Calculated properties

Calculations on GaGeBi in R-3m with MACE-MPA-0 (machine-learned potential) yield a bulk elastic modulus of 41 GPa.
Calculations on PdSnSe4 in C2/m with rev-vdW-DF2 yield a bulk elastic modulus of 44 GPa.
With PET-MAD-S 1.6 (machine-learned potential), we obtain for Zn3TeO2 in Cmc2_1 a bulk elastic modulus of 101 GPa.
Calculations on AgNiTi4 in P4/mmm with PBEsol yield a bulk elastic modulus of 138 GPa.